At the r2SCAN level, Ag2AuIn (space group P4/mmm) (on the lattice of Ni2AuIn) shows an average DOS within approximately ±0.2 eV of the Fermi level of 0.232 states/eV per atom, a mean Fermi velocity ⟨v$_F$⟩ of 13.71 10⁵ m/s, a polycrystalline shear modulus in the Voigt-Reuss-Hill approximation of 50.59 GPa, a Hill-averaged Young's modulus of 144.7 GPa, an elastic stiffness constant C$_{11}$ of 431.2 GPa and an elastic stiffness constant C$_{12}$ of 265.6 GPa.

At the vdW-DF2 level, BaSn6 (space group Cmcm) shows a computed band gap E$_g$ of 0.00 eV.